DFT results

According to SOGGA11, TaTiCo3Cu (R3m) has a formation energy of -0.14 eV per atom.
According to vdW-DF-cx, Sc5Co4In (P4/mmm) (remark: doubtful: it includes the strain energy of another functional's geometry) has a formation energy of -0.41 eV per atom.
According to r2SCAN, Ba2PtNiS6 (Fm-3m) has a formation energy of -0.93 eV per atom.
According to PET-OMAD-S (machine-learned potential), ScAuGa (Imm2) has a formation energy of -0.79 eV per atom.
According to r2SCAN, SrAuSe2 (C2/m) has a formation energy of -1.19 eV per atom.
At the vdW-DF3-opt2 level, Zr4PbC2Se (P-6m2) shows a formation energy of -1.05 eV per atom.
At the PBEsol level, ScWF6 (Fm-3m) shows a formation energy of -2.78 eV per atom.
At the LDA level, SnSeS (P4/mbm) (remark: doubtful: it includes the strain energy of another functional's geometry) shows a formation energy of -0.26 eV per atom.
At the PBEsol level, Ti2MoCoIr2Si3 (Amm2) shows a formation energy of -0.83 eV per atom.
According to AM05, Mn2FeAl (Fm-3m) (remark: not the ground state) has a formation energy of -0.05 eV per atom.
According to RPA@r2SCAN, AuGaSe2 (P-4m2) has a formation energy of -0.33 eV per atom.
At the PBEsol level, V3Re5 (P4/mmm) shows a formation energy of -0.19 eV per atom.
According to r2SCAN+rVV10, Ta3C (Cmcm) (remark: doubtful: it includes the strain energy of another functional's geometry) has a formation energy of -0.15 eV per atom.
According to r2SCAN, BiScTe3 (R3m) has a formation energy of -0.40 eV per atom.
According to LAK, CoSbS3 (C2/m) (remark: doubtful: it includes the strain energy of another functional's geometry) has a formation energy of -0.17 eV per atom.
At the LAK level, Au5NiBi (P4/mmm) (remark: doubtful: it includes the strain energy of another functional's geometry) shows a formation energy of 0.20 eV per atom.
At the PET-OMat-S (machine-learned potential) level, ZrCu2Sn (P6_3/mmc) shows a formation energy of -0.27 eV per atom.
According to SCAN, ZnPbSeTe (P3m1) (remark: doubtful: it includes the strain energy of another functional's geometry) has a formation energy of -0.38 eV per atom.
According to PET-MAD-S 1.6 (machine-learned potential), CuCd2AlTe4 (I-42m) has a formation energy of -0.50 eV per atom.
According to HSE06, Co2InAg3Cu4 (Amm2) (remark: doubtful: it includes the strain energy of another functional's geometry) has a formation energy of 0.03 eV per atom.
According to HSE06+D3(BJ), C7H9NO2Se (P1) (remark: doubtful: it includes the strain energy of another functional's geometry) has a formation energy of -0.11 eV per atom.
At the r2SCAN level, Cs2KPb2Cl8 (P-1) shows a formation energy of -1.63 eV per atom.
According to PBEsol, Lu4NO3 (Pm-3m) has a formation energy of -2.62 eV per atom.
According to PET-OMat-S (machine-learned potential), Ru4FeAl3 (P4/mmm) has a formation energy of -0.48 eV per atom.